DFT results

At the r2SCAN+U level, Mg2V3O5 (R3m) shows a calculated minimum direct band gap of 2.29 eV.

At the HSE06 hybrid DFT level, TlReF6 (R-3m) shows a calculated minimum direct band gap of 1.89 eV.

At the r2SCAN meta-GGA level, Th2BC2 (#139) (no spin) shows a calculated energy gap of 0.00 eV.

At the HSE06 hybrid DFT level, KPbPS4 (Pnma) shows a calculated energy gap of 3.23 eV.

At the r2SCAN meta-GGA level, Co2IrPd2 (I4/mmm) shows a site magnetic moment (max.) of 2.25 μ_B, a μ_0M_s of 1.00 T, an abs((N_↑ − N_↓)/(N_↑ + N_↓)) at E_F of 56 % and a ferromagnetic stabilization energy relative to the lowest competing magnetic order of 15 meV per magnetic atom.

At the diffusion Monte Carlo on cohesion (with LDA's fixed nodes, against r2SCAN+rVV10) level, YHSe (#187) shows a ΔE_coh (DMC − DFT) of -0.03 eV/atom and a reduction in cohesive energy by diffusion Monte Carlo of 0.03 eV/atom.

According to GGA-PBEsol, SnPt5Th (#148) has a ΔH_f of -0.79 eV/atom.

According to r2SCAN meta-GGA, CrVO5C (#2) has a calculated minimum direct band gap of 0.74 eV.

According to GGA-PBE, V3NiN (Cmcm) has a net spin moment of 0.00 μB/atom.

According to r2SCAN meta-GGA, Na2FeHfS4 (I-4) has a site magnetic moment (max.) of 3.31 μ_B, a μ_0M_s of 0.00 T and a ferromagnetic stabilization energy relative to the lowest competing magnetic order of -14 meV per magnetic atom.

At the r2SCAN+rVV10 level, SnRa2K4As4 (#33) shows a ΔH_f of -0.82 eV/atom.

At the r2SCAN meta-GGA level, Nb2YSi2 (#127) shows an average volume per atom of 17.7 A^3/atom.